GaN (gallium nitride), Cd_Ga-Zn_Ga complex, charge -1, spin 1/2, about C1 symmetry, nucleus: Ga with 4 N at 1.92 to 1.96 Å, 3.54 Å from the atom with the most spin
functional: r2SCAN on HSE06 geometries
e²qQ/h for ⁶⁹Ga: -8.98 MHz
net unpaired spin inside the atomic Voronoi polyhedron: -0.002 electrons

β-Ga2O3 (C2/m, monoclinic), Al_Ga-Ca_Ga complex, charge 0, spin 1/2, on the Ga site with 6 O at a mean 2.00 Å and the Ga site with 6 O at a mean 2.00 Å, about C1 symmetry, nucleus: Ga with 4 O at 1.81 to 1.92 Å, 1.92 Å from the atom with the most spin
functional: HSE06
e²qQ/h for ⁶⁹Ga: 39.7 MHz
asymmetry of the EFG tensor: 0.26
net unpaired spin inside the atomic Voronoi polyhedron: -0.005 electrons
Ns↑ − Ns↓ in the atom's PAW sphere: -0.004 electrons
p-orbital spin population in the atom's PAW sphere: -0.009 electrons
d-projected spin magnetization within the atom's PAW sphere: 0.005 electrons